monoclinic manganese nickel fluoride MnNi$_{3}$F$_{8}$ (P2/m) / LDA+U / net magnetic moment: 0.25 μB per atom
orthorhombic Fe-Co-Mn-Ni compound FeCoMnNi (Pmmm), cell parameters taken from FeCoPtNi / GGA-PBEsol / net magnetic moment: 1.86 μB per atom [observed: unstrained FeCoMnNi (fcc, Fm-3m): saturation moment per atom = 0.19 μB (as-cast, not at 0 K)]